When HgZnSe₂ (R3m, no. 160) ((0001) biaxial strain, ε = +1%) is calculated with PET-OMat-S (machine-learned potential), the volume is 27.4 Å³ per atom. We ran r2SCAN meta-GGA on Pb₂TeS (R-3m, no. 166) and found that its volume is 30.5 Å³ per atom. As measured, TaC (Fm-3m) has a bulk modulus of 330 GPa (298 K, isothermal). We ran PET-MAD-S 1.6 (machine-learned potential) on TaC (P6₃/mmc, no. 194) and found that its bulk modulus is 243 GPa. We ran HSE03 on Cs₄CdNi₃F₁₂ (R-3m, no. 166) and found that its magnetic moment is 0.30 μB per atom. As measured, SnO2 (P42/mnm) has a band gap of 3.6 eV (tetragonal). When rutile SnO2 (P42/mnm) is calculated with GGA-PBEsol, the calculated smallest direct gap is 0.919 eV. We ran GGA-PBEsol on HfZrO₃Se (Pmm2, no. 25) and found that its lattice constant a is 3.436 Å, its lattice constant b is 3.896 Å, its density is 7.051 g/cm³ and its mean distance to the nearest neighbour is 2.115 Å. We ran PET-OMat-S (machine-learned potential) on CoPt₂Si₆ (P-3m1, no. 164) and found that its elastic constant C44 is 22.65 GPa, its Poisson's ratio (Hill average) is 0.397, its longitudinal speed of sound in a polycrystal is 5.073 km/s, its transverse speed of sound in a polycrystal is 2.094 km/s and its elastic Debye temperature is 285.5 K. When Fe₂PtCo (I4/mmm, no. 139) is calculated with PET-OMat-S (machine-learned potential), the elastic constant C44 is 201.7 GPa, the Poisson's ratio (Hill average) is 0.171, the longitudinal speed of sound in a polycrystal is 4.951 km/s, the transverse speed of sound in a polycrystal is 3.119 km/s and the elastic Debye temperature is 450.9 K. When Mn2Fe3Co7 (Fmmm) is calculated with GGA-PBEsol (remark: doubtful), the formation energy is 0.03 eV per atom. When K₂ClBr (R-3m, no. 166) ((0001) biaxial strain, ε = -0.8%) is calculated with GGA-PBE, the energy relative to the unstrained cell is 0.371 meV/atom and the mean in-plane stress, positive in tension is -0.190 GPa. When L10 PtPd (P4/mmm) (-1.5% biaxial strain in the (001) plane) is calculated with revTPSS (remark: without LO-TO splitting), the highest zone-center phonon is 220 cm⁻¹. When YGaPSb (Pmm2, no. 25) is calculated with rSCAN, the density of states within about 0.2 eV of the Fermi level is 0.306 states/eV per atom and the mean Fermi velocity is 3.923 10⁵ m/s.